First-principles data

Zn₅S₂SeTe₂ (R3m)
functional: AK13
calculated band gap: 1.65 eV

Ni-Pt-Ag-Bi compound Ni₂PtAg₃Bi₆ (R3̄), biaxially strained by +0.5% in the (0001) plane
functional: r²SCAN+SOC
mean atomic volume: 23.4 Å3/atom

Te2Se (P63mc)
functional: r²SCAN+D3(BJ)
mean atomic volume: 30.4 Å3/atom

SrCu2Al3 (P6/mmm)
functional: HSE
DOS within ~0.2 eV of EF: 0.256 states/eV per atom

Mg-Sc-Ag compound Mg₃ScAg₄ (P4/mmm)
functional: r²SCAN
lattice parameter a: 4.720 Å
lattice parameter c: 6.671 Å
crystal density: 6.137 g/cm^3
average distance from each atom to its closest neighbor: 2.883 Å

Zn6S5Se (Pmm2)
functional: r²SCAN
calculated band gap: 2.38 eV

CdZn3O4 (Amm2)
functional: GGA-PBEsol
remark: doubtful: the gap is so narrow that the bands may be inverted
electron effective mass: 0.09 mₑ

Mg₂Zn₂S₃Te (Cmmm), in the Mg₂Cd₂S₃Te lattice
functional: GGA-PBEsol
average distance from each atom to its closest neighbor: 2.685 Å
average of the 6 shortest interatomic distances from the Zn site: 2.748 Å

MnGe₄SSe₄ (R3m)
functional: GGA-PBEsol
remark: not the ground state
ΔEf: -0.25 eV per atom

In-La-Zn-Al compound InLa₂Zn₃Al₄ (P4̄m2)
functional: HSE
remark: without LO-TO splitting
ω_max(Γ): 334 cm^-1

In₄PAsSb₂ (R3m)
functional: GGA-PBEsol
Hill-averaged shear modulus GH: 22.59 GPa
E_Hill: 58.85 GPa
C11: 82.81 GPa
C12: 35.45 GPa
C13: 29.32 GPa
C33: 93.08 GPa

Cu2CdSiS2Te2 (C2)
functional: r²SCAN
mean atomic volume: 23.2 Å3/atom

CaS (R3m)
functional: HSE
calculated lowest direct bandgap: 4.316 eV
expt.: CaS (NaCl type, Fm-3m): smallest direct gap 5.34 eV (single crystal, 2 K, direct gap at X point)

As5P3 (P3m1), +1% uniaxial strain along [11-20]
functional: rev-vdW-DF2
DOS within ~0.2 eV of EF: 0.151 states/eV per atom

Ba₂SiS₄ (P2₁/m)
functional: MVS
remark: doubtful
harmonic average of the effective mass of holes over crystal directions: 0.886 mₑ

Ta-Nb-W-Ru compound Ta₂NbWRu₂ (Cmmm), external pressure of 20 GPa
functional: optB86b-vdW
DOS within ~0.2 eV of EF: 0.668 states/eV per atom

Sc₂NbAlC (scandium niobium aluminum carbide) (P4/mmm)
functional: rev-vdW-DF2
DOS within ~0.2 eV of EF: 0.592 states/eV per atom

Be₂GeSiP₄ (I4̄)
functional: r²SCAN+rVV10
mean atomic volume: 17.0 Å3/atom

VInO₃ (vanadium indium oxide) (R3̄)
functional: HSE
electron effective mass: 0.50 mₑ

CdTl₄Sb₄S (R3m)
functional: GGA-PBEsol
remark: without LO-TO splitting
ω_max(Γ): 238 cm^-1

Cd₂ZnSe₃ (cadmium zinc selenide) (I4̄m2), external pressure of 6 GPa
functional: vdW-DF3-opt1
mean atomic volume: 23.8 Å3/atom

W₂Mo₂Te₅SSe₂ (Pm)
functional: rVV10
remark: doubtful: it relaxed to a cell whose proportions differ from the given one's by over 8%
calculated band gap: 0.66 eV

BaLaAuO₄ (barium lanthanum gold oxide) (I4mm)
functional: r²SCAN
remark: without LO-TO splitting
ω_max(Γ): 717 cm^-1

CoAsS (Pmn21)
functional: HSE
ΔEf: -0.50 eV per atom